First-principles data

C2N2NbTaW2 in Pmm2, No. 25, (001)-plane biaxial strain: +3%; DFT-PBE; theoretical band gap: 0.00 eV
Co3RuSi8 in R-3m, No. 166, under 5 GPa; DFT-r2SCAN; volume: 12.8 Å³/atom
Ge2Sb2Se2Te3 in Cm, No. 8, (001)-plane biaxial strain: +1.2%; MACE-MPA-0 (machine-learned potential); volume: 30.8 Å³/atom
MnCoNi6 in P4/mmm, -0.5% uniaxial strain along [001]; DFT-PBE; lattice constant a: 3.551 Å; lattice constant c: 7.079 Å; density: 8.668 g/cm³; mean distance to the nearest neighbour: 2.486 Å; shortest distance from Mn to its first shell of neighbours: 2.511 Å; longest distance from Mn to its first shell of neighbours: 2.536 Å
GeTa in F-43m, No. 216; SevenNet-l3i5 (machine-learned potential); volume: 24.9 Å³/atom
ordered Cd0.25Zn0.75Te in P3m1, No. 156, biaxially strained by +2.4% in the (0001) plane, cell otherwise fixed; DFT-PBEsol (remark: without LO-TO splitting); top optical phonon: 183 cm-1
LaNi2Ge2 in I4/mmm; DFT-PBEsol; resistivity times mean free path, ρλ (along c): 9.625 10⁻¹⁶ Ω m²
Cd4S5Sr in R-3m, No. 166, under 1.5 GPa; DFT-PBEsol; lattice constant a: 3.897 Å; lattice constant c: 46.95 Å; density: 5.629 g/cm³; mean distance to the nearest neighbour: 2.720 Å; shortest distance from S to its first shell of neighbours: 2.689 Å; longest distance from S to its first shell of neighbours: 2.885 Å
B2 AgMg in Pm-3m, No. 221; DFT-PBEsol; lattice constant a: 3.282 Å; density: 6.208 g/cm³; mean distance to the nearest neighbour: 2.842 Å; shortest distance from Ag to its first shell of neighbours: 2.842 Å; longest distance from Ag to its first shell of neighbours: 2.842 Å; vs measured: a = 3.287 Å (CsCl type (B2)), density = 6.042 g/cm³ (single crystal, 298 K)
ordered Hf0.5Zr0.5O2 in P-4m2, No. 115, (001)-plane biaxial strain: +4.5%; HSE06@PBE; theoretical band gap: 5.37 eV
GaInPSb in P3m1, No. 156, (0001)-plane biaxial strain: +1%; DFT-PBEsol; density of states within about 0.2 eV of the Fermi level: 0.149 states/eV per atom; energy relative to the unstrained cell: 1.598 meV/atom; mean in-plane stress, positive in tension: 0.994 GPa; mean Fermi velocity: 3.304 10⁵ m/s
Al2GaInO6 in Cm, No. 8, (010)-plane biaxial strain: +1.5%; DFT-PBEsol (remark: doubtful); hole mass (harmonic mean over directions): 3.443 m_e
CO2Ti2 in I-4m2, No. 119; WC; theoretical smallest direct gap: 0.838 eV
CdS6Sn5 in Pm, No. 6; r2SCAN+rVV10; volume: 23.7 Å³/atom
ordered MoS1.5Se0.5 in Pmm2, No. 25, (010)-plane biaxial strain: +2.4%; PBE+D3(BJ); lattice constant a: 3.256 Å; lattice constant b: 12.17 Å; lattice constant c: 5.636 Å; density: 5.460 g/cm³; mean distance to the nearest neighbour: 2.435 Å; shortest distance from Mo to its first shell of neighbours: 2.404 Å
copper(I) gallium oxide in Cmc2_1, No. 36, under 2.5 GPa; DFT-PBEsol; longest distance from O to its first shell of neighbours: 2.078 Å; change in volume: -1.851 %
LuO8Ta2Y in P2, No. 3; DFT-HSE06; theoretical band gap: 5.65 eV
ordered PtGe0.5Si0.5 in Pmc2_1, No. 26, under uniaxial strain of +1.5% in the [010] direction, other dimensions fixed; DFT (LDA); density of states within about 0.4 eV of the Fermi level: 0.264 states/eV per atom; energy relative to the unstrained cell: 2.333 meV/atom; uniaxial stress, positive in tension: 3.963 GPa
LaOI in P4/nmm; DFT-PBEsol; lowest optical phonon at the zone centre (negative if imaginary): 59.28 cm⁻¹; mean electronic relative permittivity: 4.939; long-wavelength refractive index (mean over directions): 2.222; birefringence (extraordinary less ordinary index): -0.162
MoN2Ti in P-3m1, No. 164; r2SCAN+rVV10 (remark: doubtful); density of states within about 0.2 eV of the Fermi level: 0.259 states/eV per atom
C2N4Si in Cc, No. 9; HSE06@PBE; theoretical smallest direct gap: 3.141 eV
titanium orthosilicate in P2, No. 3, under uniaxial strain of +0.75% in the [010] direction; rigid-ion Morse (force field); energy relative to the unstrained cell: 0.112 meV/atom; uniaxial stress, positive in tension: 0.298 GPa
ordered InP0.5As0.5 in P-4m2, No. 115, under uniaxial strain of +2.25% in the [001] direction; GFN1-xTB (tight binding); energy relative to the unstrained cell: 1.661 meV/atom; uniaxial stress, positive in tension: 0.878 GPa
MgS4Te2Zn5 in P3m1, No. 156; HSE06@PBE; theoretical smallest direct gap: 1.002 eV